compound  space group  method  result
Cd7S5SeTe  R3m  PBEsol  enthalpy of formation -0.55 eV/atom
BeMg7S6Se2  P3m1  r²SCAN  harmonic mean of the directional hole effective masses 0.731 mₑ